Simulation summary

At the MACE-MPA-0 (machine-learned potential) level, CsAcTeSe (space group R3m) (-0.5% uniaxial strain along [11-20]) shows an energy difference ΔE with respect to the unstrained lattice of 0.141 meV atom⁻¹ and a uniaxial stress (tension positive) of -0.207 GPa.